HSE06 gives trigonal Sr3CaTc2N6 in P-3m1 a calculated E_gap of 2.1 eV.